Simulation summary

Formula & Space group & Theory & Calculated minimum direct energy gap [eV] & Calculated E$_g$^SOC [eV] \\
\hline
calcium titanium sulfide & P1 & HSE06 & 1.82 & 1.74 \\